LiRhCo2C in P4/mmm, No. 123 by SevenNet-0 (machine-learned potential) (remark: without LO-TO splitting) → ω_max(Γ) 641 cm^-1
Sn4TeS7 in P3m1, No. 156, -1.5% biaxial strain in the (0001) plane by r2SCAN-L → CBM effective mass 0.47 m_e
Sc2Co4SnGe in P4/nmm, No. 129 by PET-OMat-S (machine-learned potential) → V/N 14.1 A^3/atom
VNi8 in I4/mmm, No. 139 by MVS (remark: doubtful) → magnetization M 0.33 μ_B/atom